DFT results

crystal	space group	system	method	valence band maximum below the vacuum level [eV]
(11-20) trigonal ordered ZnTe0.8Se0.2 surface	P3m1	-	r2SCAN+rVV10	5.53
Cs7Cu7O12(O2)2	P-1	(001) surface	r2SCAN+U	4.88
(010) orthorhombic Al9Sb5Te6 surface	Pmm2	-	r2SCAN+rVV10	4.99
(10-1) monoclinic In2ZrSe3 surface	P21/m	-	r2SCAN+rVV10	4.75
(0001) trigonal ordered AgMg2.5Cd1.5I9 surface	P321	-	r2SCAN+rVV10	5.96
tetragonal Hf2(BO4)(PO4)	I-4m2	(100)-oriented surface	DFT (r2SCAN)	7.06
(010) monoclinic Ag4AsPS6 surface	Cm	-	DFT (r2SCAN)	5.72
delafossite CuTaN2	R-3m	(01-12) surface	r2SCAN+rVV10	5.05
(100) orthorhombic TlPbZrTaO6 surface	Aem2	-	DFT (r2SCAN)	5.37
(110) orthorhombic SrNiH3 surface	Cmcm	-	DFT (r2SCAN)	1.67
(100) cubic ruthenium ditelluride surface	Pa-3	-	DFT (r2SCAN)	5.04
(01-15) rhombohedral Li2Sn2S3 surface	R-3m	-	r2SCAN+rVV10	3.95